We ran DFT (r2SCAN) on C1 Mo1 N1 Ti1 (P3m1, #156) (+0.5% strain applied along the [1$\bar{1}$00] axis) and found that its DOS within ~0.2 eV of E$_{F}$ is 0.343 states/eV per atom.
When ordered CuTe$_{0.5}$Se$_{0.5}$ (P$\bar{6}$m2, #187) is calculated with DFT (PBE), the DOS within ~0.2 eV of E$_{F}$ is 0.571 states/eV per atom.
When Bi1 Ti3 (P6$_{3}$/mmc, #194) ((0001) biaxial strain, ε = -2%) is calculated with DFT (PBE), the DOS within ~0.2 eV of E$_{F}$ is 1.569 states/eV per atom, the ΔE vs. the undeformed cell is 9.393 meV/atom and the half-trace of the in-plane stress tensor (compression negative) is -4.114 GPa.
When WPN3 (Amm2) (+2% biaxial strain in the (010) plane) is calculated with DFT (PBEsol), the DOS within ~0.2 eV of E$_{F}$ is 0.129 states/eV per atom, the ΔE vs. the undeformed cell is 14.34 meV/atom and the half-trace of the in-plane stress tensor (compression negative) is 8.643 GPa.